Simulation summary

AlN in P6₃mc, C_N at an a-type edge threading dislocation, Burgers vector 1/3⟨11-20⟩, line along [0001], glide plane (1-100), core structure: 4 ring, one defect per 10.0 Å of line
functional: DFT (r2SCAN)
d_NN(C) at the dislocation core, q = -1: 2.08 Å
net atomic charge of C at the dislocation core from Löwdin population analysis, charge state -1: -1.06 e
distance r from the core center, most stable site, charge state -1: 0.3 Å
Voronoi excess volume, before segregation, of its most favourable core site at charge -1: 16.3 %

GaAs in F-43m, substitutional C on the Ga site at the As core of the Lomer edge dislocation, Burgers vector 1/2⟨110⟩, line along ⟨110⟩, glide plane (001), core structure: 5/7 ring, one defect per 16.0 Å of line
functional: DFT (r2SCAN)
remark: the crystal between the cell's cores is strongly sheared
d_NN(C) at the dislocation core, q = +1: 2.05 Å
net atomic charge of C at the dislocation core from Löwdin population analysis, charge state +1: -0.48 e
distance r from the core center, most stable site, charge state +1: 5.6 Å
Voronoi excess volume, before segregation, of its most favourable core site at charge +1: -8.6 %